DFT results

At the PBEsol+D3 level, delafossite CuAlO2 (space group R-3m) shows a shear modulus (Hill average) of 71.97 GPa, a Young's modulus (Hill average) of 190.8 GPa, an elastic constant C11 of 311.8 GPa, an elastic constant C12 of 73.89 GPa and an elastic constant C13 of 88.37 GPa. At the PET-MAD-S 1.6 (machine-learned potential) level, Li3In (space group Fm-3m) shows a shear modulus (Hill average) of 9.72 GPa, a Young's modulus (Hill average) of 25.73 GPa, an elastic constant C11 of 27.36 GPa, an elastic constant C12 of 22.78 GPa, an elastic constant C44 of 22.59 GPa and a Poisson's ratio (Hill average) of 0.324. According to GGA-PBEsol, zinc blende CdO has a shear modulus (Hill average) of 15.79 GPa, a Young's modulus (Hill average) of 45.11 GPa, an elastic constant C11 of 113.3 GPa, an elastic constant C12 of 100.5 GPa and an elastic constant C44 of 28.46 GPa. According to DFT-LDA, rhombohedral AlIn₃PSb₃ (space group R3m) has a shear modulus (Hill average) of 26.33 GPa, a Young's modulus (Hill average) of 67.81 GPa, an elastic constant C11 of 93.62 GPa, an elastic constant C12 of 36.04 GPa and an elastic constant C13 of 29.80 GPa. At the MACE-MPA-0 (machine-learned potential) level, NaBi3 (space group Pm-3m) shows a shear modulus (Hill average) of 12.68 GPa, a Young's modulus (Hill average) of 34.55 GPa, an elastic constant C11 of 54.02 GPa, an elastic constant C12 of 35.60 GPa, an elastic constant C44 of 15.71 GPa and a Poisson's ratio (Hill average) of 0.362. At the GGA-PBEsol level, SiGe (space group Imm2) shows a shear modulus (Hill average) of 55.81 GPa and a Young's modulus (Hill average) of 136.4 GPa. According to r²SCAN, tetragonal Ba₃Zr₂O₇ (space group I4/mmm) has a shear modulus (Hill average) of 70.50 GPa, a Young's modulus (Hill average) of 179.2 GPa, an elastic constant C11 of 259.9 GPa, an elastic constant C12 of 67.47 GPa and an elastic constant C13 of 73.66 GPa. According to PET-OMat-S (machine-learned potential), monoclinic SnCdGe₂P₄ (space group Cm) has a shear modulus (Hill average) of 17.73 GPa and a Young's modulus (Hill average) of 45.93 GPa.